cyclo[C(CHCH2)CHCHCHCHCH] adsorbed on Ru(10-15)
functional: detailed balance with unit sticking on RPBE//rev-vdW-DF2
remark: the same calculation in rev-vdW-DF2 missed its lab check on binding energies
log₁₀ of the desorption rate coefficient in s⁻¹ at 200 °C: -0.5
log₁₀ of the desorption rate coefficient in s⁻¹ at 300 °C: 2.9
log₁₀ of the desorption rate coefficient in s⁻¹ at 400 °C: 5.3

AlCl/Ir(111)
functional: detailed balance with unit sticking on optB88-vdW//rev-vdW-DF2
remark: the same calculation in rev-vdW-DF2 missed its lab check on binding energies
log₁₀ of the desorption rate coefficient in s⁻¹ at 200 °C: -20.7
log₁₀ of the desorption rate coefficient in s⁻¹ at 300 °C: -14.4
log₁₀ of the desorption rate coefficient in s⁻¹ at 400 °C: -10.0

C2H2/Mo(111)
functional: detailed balance with unit sticking on r2SCAN+rVV10//rev-vdW-DF2
remark: the same calculation in rev-vdW-DF2 missed its lab check on binding energies
log₁₀ of the desorption rate coefficient in s⁻¹ at 200 °C: -23.4
log₁₀ of the desorption rate coefficient in s⁻¹ at 300 °C: -16.3
log₁₀ of the desorption rate coefficient in s⁻¹ at 400 °C: -11.4

SiH2I2 adsorbed on the silicon-terminated (021) face of the C49 polymorph of TiSi2 (a axis shortest, b axis longest)
functional: detailed balance with unit sticking on optB88-vdW//rev-vdW-DF2
remark: the same calculation in rev-vdW-DF2 missed its lab check on binding energies
log₁₀ of the desorption rate coefficient in s⁻¹ at 200 °C: 11.1
log₁₀ of the desorption rate coefficient in s⁻¹ at 300 °C: 12.0
log₁₀ of the desorption rate coefficient in s⁻¹ at 400 °C: 12.6

CH3/Rh(111)
functional: detailed balance with unit sticking on optB88-vdW//rev-vdW-DF2
remark: the same calculation in rev-vdW-DF2 missed its lab check on binding energies
log₁₀ of the desorption rate coefficient in s⁻¹ at 200 °C: -4.2
log₁₀ of the desorption rate coefficient in s⁻¹ at 300 °C: -0.6
log₁₀ of the desorption rate coefficient in s⁻¹ at 400 °C: 1.9

CH3NCH2/Cu(111)
functional: detailed balance with unit sticking on optB88-vdW//rev-vdW-DF2
remark: the same calculation in rev-vdW-DF2 missed its lab check on binding energies
log₁₀ of the desorption rate coefficient in s⁻¹ at 200 °C: 8.4
log₁₀ of the desorption rate coefficient in s⁻¹ at 300 °C: 9.7
log₁₀ of the desorption rate coefficient in s⁻¹ at 400 °C: 10.6

MoF6 on Si-terminated h-MoSi2(10-11)
functional: detailed balance with unit sticking on r2SCAN+rVV10//rev-vdW-DF2
remark: the same calculation in rev-vdW-DF2 missed its lab check on binding energies; the surface itself rearranges
log₁₀ of the desorption rate coefficient in s⁻¹ at 200 °C: -12.7
log₁₀ of the desorption rate coefficient in s⁻¹ at 300 °C: -7.9
log₁₀ of the desorption rate coefficient in s⁻¹ at 400 °C: -4.5

Al(C2H5)2Cl on the mixed aluminum/rhodium-terminated RhAl (110) surface
functional: detailed balance with unit sticking on rev-vdW-DF2
remark: this method missed its lab check on binding energies
log₁₀ of the desorption rate coefficient in s⁻¹ at 200 °C: 0.2
log₁₀ of the desorption rate coefficient in s⁻¹ at 300 °C: 3.4
log₁₀ of the desorption rate coefficient in s⁻¹ at 400 °C: 5.6

AlH2I adsorbed at the Al-terminated γ-TiAl(110) surface
functional: detailed balance with unit sticking on optB88-vdW//rev-vdW-DF2
remark: the same calculation in rev-vdW-DF2 missed its lab check on binding energies; a bond is so stretched that an adsorbate may be little more than its pieces
log₁₀ of the desorption rate coefficient in s⁻¹ at 200 °C: -5.1
log₁₀ of the desorption rate coefficient in s⁻¹ at 300 °C: -1.2
log₁₀ of the desorption rate coefficient in s⁻¹ at 400 °C: 1.5

AlH(CH3)I adsorbed on the Al-terminated Al3Ta(110) surface
functional: detailed balance with unit sticking on RPBE//rev-vdW-DF2
remark: the same calculation in rev-vdW-DF2 missed its lab check on binding energies
log₁₀ of the desorption rate coefficient in s⁻¹ at 200 °C: 3.7
log₁₀ of the desorption rate coefficient in s⁻¹ at 300 °C: 6.1
log₁₀ of the desorption rate coefficient in s⁻¹ at 400 °C: 7.8

atomic F adsorbate/CoAl(110) (mixed Al/Co termination)
functional: detailed balance with unit sticking on rev-vdW-DF2
remark: this method missed its lab check on binding energies
log₁₀ of the desorption rate coefficient in s⁻¹ at 200 °C: -35.7
log₁₀ of the desorption rate coefficient in s⁻¹ at 300 °C: -26.9
log₁₀ of the desorption rate coefficient in s⁻¹ at 400 °C: -20.8